{"compound": "unsupported 12-cation-layer (011) slab cleaved from ferroelectric o-Hf0.5Zr0.5O2 (Pca21)", "system": "polarization along c, alternating Hf and Zr planes, 1 F⁻ adsorbed on the positive surface and as many O replaced by F on the negative surface per 37 Å² cell", "method": "LDA on r²SCAN+rVV10 geometries", "remark": "not checked against measurements; the bare film is only metastable", "formation energy per surface charge pair from the bare film and HF, with H2O as byproduct (negative values are favorable) [eV]": -4.971}
{"compound": "unsupported 8-cation-layer (001) slab cleaved from ferroelectric o-ZrO2 (Pca21)", "system": "c-axis polarization, per 27 Å² cell: 1 extra F⁻ on the positive side, 1 F in place of O on the negative side", "method": "one-shot HSE06 on r²SCAN+rVV10 orbitals and geometries", "remark": "not checked against measurements; rough, as the bare film leaves this phase", "formation energy per surface charge pair from the bare film and HF, with H2O as byproduct (negative values are favorable) [eV]": -0.883}
{"compound": "unsupported 6-cation-layer HfO2 (100) slab cleaved from the cubic Fm-3m phase", "system": "H2O coverage of 1 per 25 Å² on each side", "method": "r²SCAN+rVV10", "remark": "this method missed its lab check; the film left that phase as it relaxed, and what it became depends on the search; the bare film was held to its symmetry", "total-energy change on adsorption per H2O added to the pristine slab (negative if stabilizing) [eV]": -4.643}